Calculated properties

interstitial hydrogen near the Si(001)/SiO<sub>2</sub> interface (model 3), 8.3 Å into Si, measured from interface 1, 2 Si bonds (q = +1), 1 Si bonds (q = -1)
functional: HISS
remark: one site in one model; shallow levels aren't counted
stable charge state at the Si VBM: 1 e
stable defect charge at the n-type limit of the Si gap (E<sub>F</sub> = E<sub>CBM</sub>): -1 e

regular Si-Si bond with added H near the interface of Si4O5N2 on Si(001), 1.0 Å from interface 1 on the Si side
functional: r2SCAN meta-GGA
remark: one site in one model; shallow levels aren't counted; the passivant doesn't stay bonded at the defect; the defect moves or rebonds away from this site
stable charge state at the Si VBM: 1 e
stable defect charge at the n-type limit of the Si gap (E<sub>F</sub> = E<sub>CBM</sub>): 0.00 e

Si monovacancy near the interface between Si<sub>3</sub>N<sub>4</sub> and Si(001), Δz = 5.5 Å into Si from interface 2, site with coordination 4 (all Si)
functional: HISS
remark: one site in one model; shallow levels aren't counted
stable charge state at the Si VBM: 0.00 e
stable defect charge at the n-type limit of the Si gap (E<sub>F</sub> = E<sub>CBM</sub>): -1 e

a Si dangling bond (backed by two Si and one O) near the interface of La-doped HfO2/SiO2 on Si(001), 0.4 Å into the Si from interface 4, the lower (001) face of Si against SiO2
functional: HISS
remark: one site in one model; shallow levels aren't counted
stable charge state at the Si VBM: 1 e
stable defect charge at the n-type limit of the Si gap (E<sub>F</sub> = E<sub>CBM</sub>): 0.00 e